| Compound | Symmetry | Case | Method | Result |
|---|---|---|---|---|
| rhombohedral NiCoSi4 | R-3m | -1.6% equibiaxial strain in (11-20) | GFN1-xTB (tight binding) | mean atomic volume 14 Å^3/atom |
| ScZnGaC2 | P-4m2 | - | PBEsol | formation energy 0.5 eV per atom |
| Ga2AlPAs2 | Pm | -2% biaxial strain in the (001) plane | SevenNet-0 (machine-learned potential) | energy relative to the unstrained structure 7.181 meV atom⁻¹; average in-plane normal stress (+ tensile, − compressive) -2.582 GPa |
| monoclinic ordered Sc0.375In0.25Al0.375N | Cm | - | PET-OMat-S (machine-learned potential) | formation energy -1.0 eV per atom |